Computed values

Formula, Space group, Case, Functional, Remark, Result
CsNaS2, Imm2, -, HSE, -, calculated smallest valence-to-conduction band gap at the same k-point 2.739 eV
CdSiPBi, I212121, -1.2% uniaxial strain along [010], AM05, -, volume per atom 26.3 Å3/atom
Ti₄Si₂CN, "P3̄m1, No. 164", -, PET-OMat-S (machine-learned potential), without LO-TO splitting, top zone-centre optical mode 639 1/cm
CaZn₂P, "Cm, No. 8", using the CaAu₂P cell parameters, HISS, -, density of states within about 0.2 eV of the Fermi energy 0.303 states/eV per atom; mean Fermi velocity ⟨vF⟩ 6.453 10⁵ m/s
BeMgSi₂As₄, "I4̄2m, No. 121", -, GGA-PBEsol, -, mh* (harmonic average over directions) 0.194 m_0; isotropic shear modulus μ (Hill approximation) 38.94 GPa; Hill-averaged Young's modulus 98.99 GPa; C11 108.3 GPa; C12 54.89 GPa
Al4SbBi3, P-43m, -, HSE, -, average electron effective mass 0.03 m_0
Ga₅P₂As₂Sb, "R3m, No. 160", (101̄0) plane strained biaxially by -0.5%, PET-OMAD-S (machine-learned potential), -, minimum optical phonon frequency ω_min at the Γ point (imaginary modes negative) 37.30 1/cm
ordered GaAs₀.₂Sb₀.₈, "Cm, No. 8", -, r²SCAN, -, mh* (harmonic average over directions) 0.060 m_0
4H-Ag, "P6₃/mmc, No. 194", "+2% (0001) biaxial strain, out-of-plane dimension fixed", PET-OMAD-S (machine-learned potential), without LO-TO splitting, top zone-centre optical mode 167 1/cm
TiGeSi, "F222, No. 22", -, HISS, -, calculated bandgap 0.00 eV
Ca₄Bi₆O₁₃, "Amm2, No. 38", -, MACE-MPA-0+D3(BJ) (machine-learned potential), -, bulk elastic modulus 63 GPa
MgCd3S4, C2/m, on the lattice of MgCd3Se4, r²SCAN, -, mean nearest-neighbour distance 2.645 Å; mean distance d_avg of the 6 nearest atoms from the S site 2.828 Å
Mg₂LaYSc₂Pt₄, "C222, No. 21", -, r2SCAN+SOC, -, volume per atom 21.3 Å3/atom
YRhH6, R-3m, -, HSE, -, θD from elastic constants 513.3 K
Cu₂Hg₂Ga₂TeS₅, "P1, No. 1", -, PET-OMAD-S (machine-learned potential), -, bulk elastic modulus 65 GPa
Mg₂AgGaTe₄, "I4̄2m, No. 121", uniaxial [001] strain of +3%, GGA-PBEsol, without LO-TO splitting, top zone-centre optical mode 262 1/cm